K₂MgCl₄ (P2₁) was studied in r²SCAN, where its ε(0) equals 6.
Within r²SCAN, GeC₄ (I4₁/a) is found to have an ε(0) of 8.
TlReO₄ (P2₁) was studied in r²SCAN, where its ε(0) equals 9.
Pb₂PoTe (R-3m) was studied in r²SCAN+rVV10, where its ε(0) equals 434.
Cs₂AgScF₆ (Fm-3m) was studied in r²SCAN, where its ε(0) equals 8.
Within r²SCAN+rVV10, LaBi3S6 (P21/m) is found to have an ε(0) of 56.
Within r²SCAN, Be₂ThB₂O₇ (Pnma) is found to have an ε(0) of 21.
Within r²SCAN+rVV10, MgBe2Br6 (C2/m) is found to have an ε(0) of 6.